First-principles data

crystal & space group & theory & undoped conductivity σ divided by scattering time τ at 900 K [×10¹⁸ per Ω m s] \\
\hline
hexagonal Sr$_{3}$CoC$_{3}$N$_{3}$ & P6$_{3}$/m, No. 176 & HSE06+SOC & 0.00039 \\